crystal	system	method	remark	result
P63mc 4H-SiC with 1.56% substitution of Si by N (7.6×10²⁰ cm⁻³)	periodic array of neutral dopants, site beside 4 C (quasi-cubic), at the undoped r2SCAN lattice, lowest competing form, moved to the site beside 4 C (hexagonal), site symmetry m	r²SCAN	not checked against measurements	energy relative to the preferred form with site symmetry m 0.02 eV; average N nearest-neighbor distance 1.807 Å; d_min(N–NN) 1.595 Å; maximum nearest-neighbor (NN) distance d_max of N 2.438 Å; off-centre displacement of nitrogen 0.34 Å; spin magnetic moment per dopant atom 1 μ_B
the gas-phase reaction AlMe2(NH2) → AlMe(NH2) + Me	-	a collision-limit estimate on r2SCAN-D4//PBE0-D3(BJ)	not checked against measurements	log10 of an upper bound on the high-pressure rate constant in s⁻¹ at 200 °C -17.3; log10 of an upper bound on the high-pressure rate constant in s⁻¹ at 300 °C -11.0; log10 of an upper bound on the high-pressure rate constant in s⁻¹ at 400 °C -6.7